First-principles data

the aqueous cleavage of the Si-C bond of SiF3-CH2F (a cluster model of a low-k film, as made or after a plasma) by water, 3 further explicit waters, in pure water, associative path | ωB97M-V/SMD//B3LYP-D4 (remark: this method missed its lab check) | Gibbs free energy of the reactant complex relative to the separated reactants at 25 °C 25.3 kJ/mol | G(TS1) − G(separated reactants) for Si–O bond formation with H transfer at 25 °C 36.9 kJ/mol | Gibbs free energy of the intermediate (adduct) relative to the separated reactants at 25 °C 4.0 kJ/mol | Gibbs free energy change ΔG on going from the separated reactants to the second TS (Si–C scission and hydrogen transfer) at 25 °C 130.2 kJ/mol | relative free energy of the product complex (PC) at 25 °C, with the sum of the isolated reactants set to zero -97.4 kJ/mol
reaction Si((CH2)3NH2)(OH)2-OSiH3 + H3PO4 in water that cleaves the Si-O bond (cluster model of low-k film or silane monolayer), associative pathway, 3 additional explicit waters, etchant concentration 1 mol/L | ωB97M-V/SMD//B3LYP-D4 (remark: this method missed its lab check) | Gibbs free energy of the reactant complex relative to the separated reactants at 25 °C -22.3 kJ/mol | Gibbs free energy of the intermediate (adduct) relative to the separated reactants at 25 °C 11.7 kJ/mol | relative Gibbs energy of TS2 (Si-O cleavage and H transfer, 25 °C, separated reactants = 0) 32.1 kJ/mol | relative free energy of the product complex (PC) at 25 °C, with the sum of the isolated reactants set to zero -23.7 kJ/mol
solution-phase Si-Si bond oxidation of Si(SiH3)(OH)2-SiH3 (Si cluster model, oxidizer: HOCl, solvent: water), concerted oxidation with 3 additional explicit waters, etchant concentration 1 mol L⁻¹ | PBE0-D3(BJ)/SMD//B3LYP-D4 (remark: this method missed its lab check) | Gibbs free energy of the reactant complex relative to the separated reactants at 25 °C 17.6 kJ/mol | Gibbs energy of the transition state relative to the separated reactants (2 Si-O bonds form, Si-Si breaks, O-Cl breaks and 2 H transfers, 25 °C) 67.3 kJ/mol | relative free energy of the product complex (PC) at 25 °C, with the sum of the isolated reactants set to zero -449.1 kJ/mol
Zr silicate Zr-O scission by H2O2(aq) (cluster model Zr(OSiH3)2(OH)-OSiH3, no O-O scission), explicit solvation by 3 further H2O, 1 mol dm⁻³ etchant, mechanism in which the metal first coordinates the new ligand | r2SCAN-D4/SMD//B3LYP-D4 (remark: this method missed its lab check; includes the metal's uptake of water; the metal may hold too few waters; forms with a further bridge, which can be much lower, were left out) | Gibbs free energy of the reactant complex relative to the separated reactants at 25 °C -29.3 kJ/mol | relative Gibbs energy of TS1 (Zr-O formation, 25 °C, separated reactants taken as zero) -1.5 kJ/mol | relative Gibbs energy of intermediate 1 (bond intact, new group other than H2O on the metal center, 25 °C, separated reactants = 0) -23.3 kJ/mol | free energy of the second transition state (2 hydrogen transfers) with respect to the isolated reactants at 25 °C -10.8 kJ/mol | ΔG of the second intermediate vs. separated reactants (bond intact, new ligand other than H2O on the metal, 25 °C) -25.0 kJ/mol | Gibbs free energy change at 25 °C from the separated reactants to the third transition state (2 H transfers) -28.6 kJ/mol
aqueous-phase reaction of HF plus H3O⁺ with the titanium silicate model cluster Ti(OH)3–OSi(OH)3 that breaks the Ti–O bond, microsolvated by 3 additional H2O, c(preassociated etchant) = 1 mol/L, entering ligand first adds to the metal center | r2SCAN-D4/SMD//B3LYP-D4 (remark: this method missed its lab check; includes the metal's uptake of water; the metal may hold too few waters; forms with a further bridge, which can be much lower, were left out) | Gibbs free energy of the reactant complex relative to the separated reactants at 25 °C -24.6 kJ/mol | relative Gibbs energy of intermediate 1 (bond intact, new group other than H2O on the metal center, 25 °C, separated reactants = 0) -62.3 kJ/mol | ΔG of the second intermediate vs. separated reactants (bond intact, new ligand other than H2O on the metal, 25 °C) -30.3 kJ/mol | Gibbs free energy of TS3 (Ti-O bond cleavage) relative to the separated reactants at 25 °C -17.8 kJ/mol | relative free energy of the product complex (PC) at 25 °C, with the sum of the isolated reactants set to zero -27.7 kJ/mol
Si–Si bond cleavage in the SiGe cluster model Si(OH)3-Si(SiH3)2GeH3 by OH⁻ in aqueous solution, associative pathway, 3 additional explicit waters, etchant concentration 1 mol/L | PBE0-D3(BJ)/SMD//B3LYP-D4 (remark: this method missed its lab check) | Gibbs free energy of the reactant complex relative to the separated reactants at 25 °C -26.2 kJ/mol | G(TS1) − G(separated reactants) for Si–O bond formation with H transfer at 25 °C 38.6 kJ/mol | free-energy difference at 25 °C (first intermediate, an adduct, minus separated reactants) 10.7 kJ/mol | G(INT2) − G(separated reactants) at 25 °C (bond broken, new group on the center) -55.8 kJ/mol | free energy of the H-transfer transition state TS3 relative to the isolated reactants at 25 °C -35.2 kJ/mol | relative free energy of the product complex (PC) at 25 °C, with the sum of the isolated reactants set to zero -85.9 kJ/mol
Si–O bond scission in SiF3-OSi(OH)3, a molecular model of SiO2, via acidic hydrolysis with H3O⁺ in water, associative pathway, 2 additional explicit waters, etchant concentration 1 mol/L | ωB97M-V/C-PCM//B3LYP-D4 (remark: this method missed its lab check; probably too high, as the hydronium must stay beside the bond) | Gibbs free energy of the reactant complex relative to the separated reactants at 25 °C 28.2 kJ/mol | relative Gibbs energy of TS1 (Si-O formation, 25 °C, separated reactants taken as zero) 53.5 kJ/mol | free-energy difference at 25 °C (first intermediate, an adduct, minus separated reactants) 49.1 kJ/mol | Gibbs free energy change ΔG on going from the separated reactants to the second TS (Si–O bond formation) at 25 °C 76.2 kJ/mol | Gibbs free energy of the second intermediate (adduct) relative to the separated reactants at 25 °C 67.3 kJ/mol | G_rel of the 3rd intermediate (adduct, T = 25 °C, zero at isolated reactants) 58.7 kJ/mol
Si–O bond cleavage in SiF3-OSn(OH)3 (tin silicate cluster model) by HF with H3O⁺ in aqueous solution, associative reaction path, 1 M etchant as a preformed complex, 3 added explicit waters | PBE0-D3(BJ)/SMD//B3LYP-D4 (remark: this method missed its lab check; includes the metal's uptake of water; the metal may hold too few waters; forms with a further bridge, which can be much lower, were left out) | Gibbs free energy of the reactant complex relative to the separated reactants at 25 °C -49.2 kJ/mol | G(TS1) − G(separated reactants) for Si–F bond formation with H transfer at 25 °C -23.5 kJ/mol | free-energy difference at 25 °C (first intermediate, an adduct, minus separated reactants) -46.7 kJ/mol | G_rel of the 2nd TS (H transfer, 25 °C, reference: reactants at infinite separation) -26.8 kJ/mol | Gibbs free energy of the second intermediate (adduct) relative to the separated reactants at 25 °C -37.0 kJ/mol | relative Gibbs energy of the third transition state (Si-O bond formation, 25 °C, separated reactants = 0) -25.4 kJ/mol
aqueous oxidation of the Si-Si bond of Si(OH)3-SiH2CH3 (a cluster model of carbon-doped silicon) by peracetic acid, stepwise oxidation mechanism, 3 additional explicit waters, etchant concentration 1 mol/L | LC-ωPBE-D3(BJ)/SMD//B3LYP-D4 (remark: this method missed its lab check) | Gibbs free energy of the reactant complex relative to the separated reactants at 25 °C 25.0 kJ/mol | G(TS1) − G(separated reactants) for Si–O bond formation with H transfer at 25 °C 74.0 kJ/mol | free-energy difference at 25 °C (first intermediate, an adduct, minus separated reactants) 69.6 kJ/mol | Gibbs free energy of the second intermediate (adduct) relative to the separated reactants at 25 °C 50.7 kJ/mol | third-transition-state Gibbs energy measured from the separated reactants, for formation of the Si-O bond, breaking of the Si-Si and O-O bonds and transfer of H, 25 °C 90.9 kJ/mol | relative free energy of the product complex (PC) at 25 °C, with the sum of the isolated reactants set to zero -540.5 kJ/mol
the aqueous cleavage of the Si-N bond of Si(OSi(OH)3)(OH)2-NHSiH3 (a cluster model of nitride with silica on it) by water (helped by NH3), 3 further explicit waters, etchant at 1 mol/L, associative path | PBE0-D3(BJ)/SMD//B3LYP-D4 (remark: this method missed its lab check) | Gibbs free energy of the reactant complex relative to the separated reactants at 25 °C 1.5 kJ/mol | G(TS1) − G(separated reactants) for Si–O bond formation with H transfer at 25 °C 48.2 kJ/mol | free-energy difference at 25 °C (first intermediate, an adduct, minus separated reactants) 32.3 kJ/mol | G_rel of the 2nd TS (H transfer, 25 °C, reference: reactants at infinite separation) 49.0 kJ/mol | Gibbs free energy of the second intermediate (adduct) relative to the separated reactants at 25 °C 18.2 kJ/mol | relative free energy of the product complex (PC) at 25 °C, with the sum of the isolated reactants set to zero -25.4 kJ/mol
Si–C scission (cluster: Si(CH3)(OH)2-CH3, model for: low-k SiCOH, etchant: aq. F⁻), associative pathway, 3 additional explicit waters, etchant concentration 1 mol/L | DLPNO-CCSD(T)/CBS//B3LYP-D4 plus ωB97M-V/SMD solvation (remark: this method missed its lab check) | Gibbs free energy of the reactant complex relative to the separated reactants at 25 °C 25.6 kJ/mol | relative Gibbs energy of TS1 (Si-F formation, 25 °C, separated reactants taken as zero) 82.1 kJ/mol | Gibbs free energy of the intermediate (adduct) relative to the separated reactants at 25 °C 63.1 kJ/mol | Gibbs free energy change ΔG on going from the separated reactants to the second TS (Si–C scission and hydrogen transfer) at 25 °C 168.5 kJ/mol | relative free energy of the product complex (PC) at 25 °C, with the sum of the isolated reactants set to zero -63.1 kJ/mol
wet step in which water, helped by H3PO4, hydrolyses the Si-O bond of Si(CH3)3-OSi(OH)3 (silylated oxide or low-k film cluster model) in aqueous solution, 1 M etchant, +3 explicit H2O, direct reaction, no adduct formed | PBE0-D3(BJ)/SMD//B3LYP-D4 (remark: this method missed its lab check) | Gibbs free energy of the reactant complex relative to the separated reactants at 25 °C 16.3 kJ/mol
Ge-Ge bond oxidation by aqueous Br2 in wet etching of germanium (modeled as a Ge(GeH3)(OH)2-GeH3 cluster), concerted oxidation with 3 additional explicit waters, etchant concentration 1 mol L⁻¹ | LC-ωPBE-D3(BJ)/SMD//B3LYP-D4 (remark: this method missed its lab check) | Gibbs free energy of the reactant complex relative to the separated reactants at 25 °C 27.0 kJ/mol | free-energy barrier relative to infinitely separated reactants, 2 Ge-Br bonds form, Ge-Ge breaks, Br-Br breaks, 25 °C 95.2 kJ/mol | relative free energy of the product complex (PC) at 25 °C, with the sum of the isolated reactants set to zero -232.5 kJ/mol
the aqueous cleavage of the Si-Si bond of Si(SiH3)F2-SiH3 (a cluster model of silicon) by OH⁻, 4 further explicit waters, etchant at 1 mol/L, associative path | LC-ωPBE-D3(BJ)/SMD//B3LYP-D4 (remark: this method missed its lab check) | Gibbs free energy of the reactant complex relative to the separated reactants at 25 °C 22.5 kJ/mol | free energy of TS1 with respect to the isolated reactants at 25 °C (Si–O formation with 2 H transfers) 24.2 kJ/mol | Gibbs free energy of the intermediate (adduct) relative to the separated reactants at 25 °C -51.8 kJ/mol | ΔG(separated reactants → TS2) at 25 °C (H transfer with Si–Si bond breaking) 7.1 kJ/mol | relative free energy of the product complex (PC) at 25 °C, with the sum of the isolated reactants set to zero -156.9 kJ/mol
aqueous cleavage of the Si-O bond of Si(C(CH3)3)(CH3)2-OSiH3 (a cluster model of a silylated oxide or low-k film) by HF2⁻, 1 M etchant, +3 explicit H2O, direct reaction, no adduct formed | PBE0-D3(BJ)/SMD//B3LYP-D4 (remark: this method missed its lab check) | Gibbs free energy of the reactant complex relative to the separated reactants at 25 °C 26.4 kJ/mol | free-energy barrier from the separated reactants for Si–F bond formation and Si–O bond cleavage with hydrogen transfer at 25 °C 111.1 kJ/mol | relative free energy of the product complex (PC) at 25 °C, with the sum of the isolated reactants set to zero 31.7 kJ/mol
reaction SiF3-Si(OH)3 + HF (Si-Si cleavage, aqueous, Si cluster model), associative pathway, 3 additional explicit waters, etchant concentration 1 mol/L | LC-ωPBE-D3(BJ)/SMD//B3LYP-D4 (remark: this method missed its lab check) | Gibbs free energy of the reactant complex relative to the separated reactants at 25 °C 23.1 kJ/mol | Gibbs energy of the first transition state relative to the separated reactants (Si-F forms, Si-O forms and H transfer, 25 °C) 50.9 kJ/mol | free-energy difference at 25 °C (first intermediate, an adduct, minus separated reactants) 21.3 kJ/mol | ΔG(separated reactants → TS2) at 25 °C (H transfer with Si–Si bond breaking) 109.2 kJ/mol | G(INT2) − G(separated reactants) at 25 °C (bond broken, new group on the center) 91.2 kJ/mol | relative free energy of the product complex (PC) at 25 °C, with the sum of the isolated reactants set to zero -110.2 kJ/mol